rev-vdW-DF2//r2SCAN+rVV10 gives the reaction TiCl2* → TiCl* + Cl* (further dissociation; following TiCl4 → TiCl3* + Cl* and then TiCl3* → TiCl2* + Cl*; the grafted Ti is bonded to four Co of the surface) on clean cobalt (0001) surface (0.84 nm² cell) (remark: not checked against measurements) an activation barrier of 0.64 eV and a reverse barrier of 0.09 eV.
HSE predicts that interstitial O near the interface of SiO2 on Si0.5Ge0.5(001) strained to Si (1.7 Å into the Si0.5Ge0.5 from interface 1, bonded to 2 Si at charge 0, bonded to 3 Si at charge -2) (remark: one site in one model; its depth differs with its charge) has a net spin moment (charge state -1) of 1 μB, a length of the O atom's shortest bond, to Si (charge state -1) of 1.679 Å, an intrinsic atomic orbital (IAO) charge of the O atom (charge state -1) of -0.96 e and a largest Hirshfeld spin of one atom, on Ge (charge state -1) of 0.25 μB.
r²SCAN predicts that an O vacancy near the interface of ZrO2/SiO2 on the (001) surface of Si (0.4 Å into the amorphous SiO2 from interface 3, the second interface of SiO2 with ZrO2, at a site bonded to 1 Si + 2 Zr) (remark: one site in one model; a metastable level in HSE06; not converged with the cell's size; the same calculation in HSE06 missed its lab check) has a transition level above valence band of Si (+2/+1) of 0.42 eV.
PBEsol on HSE06 geometries predicts that the Ga–Zn complex (Ga_In–Zn_In) in c-In2O3 (charge 0, spin 1/2, on the In site with 6 O at a mean 2.18 Å and the In site with 6 O at a mean 2.19 Å, about C1 symmetry, nucleus: In with 6 O at 2.13 to 2.27 Å, 4.83 Å from the atom with the most spin) (remark: a lower, rearranged state exists; the isotropic part lacks core polarization) has an isotropic ¹¹⁵In hyperfine coupling a of -43.5 MHz and an axial ¹¹⁵In hyperfine coupling b (A∥ = a + 2b) of 2.21 MHz.